DFT results

In the lab, the (001) surface of Cu (Fm-3m) shows a work function of 4.6 eV (single crystal, (001) face). At the PBE+D3(BJ) level, the (001) face of Cu (copper) (14.3 Å thin film) shows a work function of 4.56 eV.
According to DFT-PBE, the (001) face of TiSe (titanium monoselenide) in Pnma (6.2 Å thin film) has a work function of 3.93 eV.
At the DFT-r2SCAN level, the (110) face of GaIn in Pm-3m (10.0 Å thin film) shows a work function of 3.92 eV.
At the DFT (LDA) level, lithium substituting for iron in a sheet of FeS (iron(II) sulfide) (5.56% Li doping) shows a work function of 5.01 eV.
According to PBE+D3(BJ), a (0001)-cut slab of Sb (antimony) (thickness: approx. 11 Å) (remark: doubtful) has a work function of 4.41 eV.
At the DFT-r2SCAN level, the (010) face of Nb3TaAsP3 in Cm (8.4 Å thin film) shows a work function of 4.71 eV.
At the DFT-PBE level, the (110) face of LiInO in P4/mmm (10.4 Å thin film) shows a work function of 3.86 eV.
According to r2SCAN+D4, Cu substituting for Zn in a sheet of ZnGa2S4 (1 in 4) has a work function of 5.04 eV.
According to revPBE, the (100) face of Fe2YSi2 in I4/mmm (5.9 Å thin film) (remark: doubtful) has a work function of 4.17 eV.
According to AM05, a (10-10)-cut slab of ZnO (zinc oxide) (thickness ≈ 8 Å, Se substituted for the outermost O) has a work function of 4.07 eV.
According to DFT-PBE, the (11-20) surface of HfNbCN in P-6m2 (3.7 Å film) has a work function of 2.83 eV.
According to DFT-PBEsol, the (100) face of Pd2LaGe2 in I4/mmm (4.3 Å thin film) has a work function of 4.06 eV.